Calculated properties

At the MACE-MPA-0 (machine-learned potential) level, thortveitite-type indium disilicate(110) surface (t_film = 5.1 Å) shows a surface energy of 0.86 J/m2.